Simulation summary

[r²SCAN shifted to the HSE06 gap] RaSr2F6 (radium strontium fluoride) in I4/mmm: refractive index at long wavelengths = 1.49, electronic permittivity = 2.22, refractive index at 589 nm = 1.50, birefringence at long wavelengths = 0.000, birefringence at 589 nm = 0.000, Abbe number = 99
[r²SCAN+rVV10] K2USn2S6 (potassium uranium tin sulfide) in C2/m: nearest neighbours (U–S) = 2.55 Å, nearest neighbours (Sn–S) = 2.78 Å, nearest neighbours (K–S) = 3.18 Å
[r²SCAN+U] NaTlPuF6 (sodium thallium plutonium fluoride) in P-31c: electrons per atom (filled shells, Pu 5f) = 4.6, band centre from the valence band top (filled shells, Pu 5f) = -1.20 eV, electrons per atom (filled shells, F 2p) = 5.5, band centre from the valence band top (filled shells, F 2p) = -3.07 eV
[r2SCAN meta-GGA] MnRhZn2 in Fm-3m: volume = 13.6 Å³ per atom
[r2SCAN meta-GGA] La2Ni4Ge3P in P4mm: mean Bader basin volume (La) = 20.6 Å³, mean Bader basin volume (Ni) = 13.5 Å³, mean Bader basin volume (Ge) = 18.3 Å³, mean Bader basin volume (P) = 18.4 Å³
[r2SCAN meta-GGA] Co2Rh3Pt4 intermetallic in C2/m: sizes of spin moments (with spin-orbit coupling, Co) = 2.28 μB, sizes of spin moments (with spin-orbit coupling, Rh) = 0.89 μB, sizes of spin moments (with spin-orbit coupling, Pt) = 0.34 μB, net spin moment (with spin-orbit coupling) = 8.22 μB per formula unit
[r²SCAN+U] Na2NiPuO6 (sodium nickel plutonium oxide) in P21/c: formation energy = -1.96 eV per atom
[r2SCAN meta-GGA] T2-B2SiV5: formation energy = -0.76 eV per atom
[r2SCAN meta-GGA] CrRh3Ir12 intermetallic in P4/mmm: nearest neighbours (Cr–Ir) = 2.68 Å, nearest neighbours (Ir–Ir) = 2.68 Å, nearest neighbours (Rh–Ir) = 2.68 Å
[r2SCAN meta-GGA] IrSnBi intermetallic in F-43m: nearest neighbours (Ir–Bi) = 2.83 Å, nearest neighbours (Ir–Sn) = 2.83 Å
[r²SCAN+rVV10] Hg2O(NO3) in P21/c: nearest neighbours (N–O) = 1.24 Å, nearest neighbours (Hg–O) = 2.05 Å
[r2SCAN meta-GGA] MgWO4 (magnesium tungsten oxide) in Pbcn: electrons per atom (filled shells, W 5d) = 3.0, band centre from the valence band top (filled shells, W 5d) = -4.34 eV, electrons per atom (filled shells, O 2p) = 5.0, band centre from the valence band top (filled shells, O 2p) = -2.54 eV
[r²SCAN+rVV10] CdFSTl in R-3m: electron mass (in the ab plane) = 0.24 m_e, electron mass (along c) = 0.90 m_e
[r²SCAN+U] CuCrW2O8 (copper chromium tungsten oxide) in C2/c: electrons per atom (filled shells, Cu 3d) = 9.6, band centre from the valence band top (filled shells, Cu 3d) = -0.82 eV, electrons per atom (filled shells, Cr 3d) = 4.0, band centre from the valence band top (filled shells, Cr 3d) = -3.98 eV, electrons per atom (filled shells, W 5d) = 3.0, band centre from the valence band top (filled shells, W 5d) = -6.57 eV
[r2SCAN meta-GGA] UAl3 intermetallic in Pm-3m: absorption of a small sphere in water (400 to 700 nm) = 14 μm²/μm³, absorption of a small sphere in water (700 to 1350 nm) = 5.1 μm²/μm³
[r2SCAN meta-GGA] orthorhombic Fe3B in Pnma: magnetisation = 2.10 T, spin polarisation at Fermi level = -22 % [experimental value: Fe3B (phase not stated): saturation magnetisation 1.6 T (298 K)]